Computed values

Compound  Space group  Method  Result
Cs4K3NaBr8  R-3m  r2SCAN+rVV10  energy above hull 45 meV/atom; cohesive energy 3.13 eV/atom; density 3.46 g/cm³
IrPd3Pt4  I4/mmm  r²SCAN  states at Fermi level with spin-orbit coupling 1.45 per eV per atom
Ag-Au-Zn compound Ag₃Au₂Zn  #65  r²SCAN  shear modulus 26.9 GPa; Young's modulus 75.1 GPa; Poisson ratio 0.40; density 12.9 g/cm³; hydrostatic bulk modulus 120 GPa; universal anisotropy index 1.9
Tl₃Np₃ZrS₈ (thallium neptunium zirconium sulfide)  #166  r2SCAN+rVV10  electrons per atom (filled shells, Tl 6s) 1.9; band centre from the valence band top (filled shells, Tl 6s) -5.39 eV; electrons per atom (filled shells, Tl 6p) 0.9; electrons per atom (filled shells, Np 6d) 2.0; electrons per atom (filled shells, Np 5f) 4.2; band centre from the valence band top (filled shells, Np 5f) -0.90 eV
Zr2Ti5Co2Ni  P4/mbm  r²SCAN  quadrupole coupling size (Co) 71.7 MHz; highest NQR line (Co) 15.3 MHz; field gradient Vzz (Ni) -0.33 ×10²¹ V/m²; field gradient's asymmetry (Ni) 0.00; quadrupole coupling size (Ni) 1.28 MHz; highest NQR line (Ni) 0.641 MHz
MgFeB14  Imma  r2SCAN shifted to the HSE06 gap  calculated onset above band gap 0.30 eV; onset of direct absorption at 10 per μm 1.98 eV; direct absorption at 589 nm 14 per μm; efficiency of an ideal solar cell 0.5 μm thick by direct absorption 21.8 %
C₁₂H₁₄CuO₇P₂  #15  r2SCAN+rVV10  hole density of states mass 11 m_e; effective density of valence states at 300 K 9.2e+20 per cm³; distance to the next valence band of its spin 0.59 eV
Pd-Au-In compound PdAu₄In₂  #65  r²SCAN  reflectance (450 nm) 60 %; reflectance (550 nm) 60 %; reflectance (633 nm) 64 %; reflectance (650 nm) 66 %
PaTcH₅ (protactinium technetium hydride)  #71  r²SCAN  unscreened plasma energy of free electrons 1.93 eV; least unscreened plasma energy over polarisations 0.86 eV; lowest plasmon 16.46 eV; sunlight absorbed by an opaque piece 55 %; daylight through a 10 nm film 26 %; width of hyperbolic range 0.00 eV
Sc-Ir-Al compound ScIr₂Al  #225  r²SCAN  unscreened plasma energy of free electrons 1.67 eV; lowest plasmon 17.86 eV; plasmonic quality −ε1/ε2 at 633 nm 0.05; sunlight absorbed by an opaque piece 44 %; daylight through a 10 nm film 22 %; mean interband ε2 from 800 to 2500 nm 39
Pd4GaSn  Pnma  r²SCAN  states at the Fermi level per eV per atom of its element (Pd 4d) 0.21; states at the Fermi level per eV per atom of its element (Ga 4s) 0.098; states at the Fermi level per eV per atom of its element (Ga 4p) 0.34; states at the Fermi level per eV per atom of its element (Sn 5s) 0.095; states at the Fermi level per eV per atom of its element (Sn 5p) 0.38
C₂₆H₂₀N₄O₁₈Tb₂  #2  r2SCAN+rVV10  electrons per atom (filled shells, C 2p) 2.6; band centre from the valence band top (filled shells, C 2p) -5.08 eV; electrons per atom (filled shells, O 2p) 4.7; band centre from the valence band top (filled shells, O 2p) -2.83 eV
GaHCl₂  #15  r2SCAN+rVV10  quadrupole coupling size (H) 0.084 MHz; highest NQR line (H) 0.063 MHz
RbIBr  #139  r2SCAN+rVV10  mean Bader basin volume (Rb) 28.9 Å³; mean Bader basin volume (I) 51.1 Å³; mean Bader basin volume (Br) 41.4 Å³
Ni-Au-Al compound Ni₂AuAl  #123  r²SCAN  elastic constant (C11) 276 GPa; elastic constant (C12) 129 GPa; elastic constant (C13) 161 GPa; elastic constant (C33) 260 GPa; elastic constant (C44) 126 GPa; elastic constant (C66) 95.1 GPa
C₉H₇IN₂O  #2  r2SCAN+rVV10  mean Bader basin volume (C) 9.5 Å³; mean Bader basin volume (H) 5.7 Å³; mean Bader basin volume (O) 16.9 Å³; mean Bader basin volume (N) 17.1 Å³; mean Bader basin volume (I) 47.9 Å³